DFT results

* triclinic Si6CSn4Ge (space group P1): N12 (remark: doubtful: it includes the strain energy of another functional's geometry) energy of mixing from Si6CGe5 and Si6CSn5 in the C2 structure 22.91 meV/atom